Simulation summary

1. InP (P4/nmm): vdW-DF-cx mean Fermi velocity 3.866 10⁵ m/s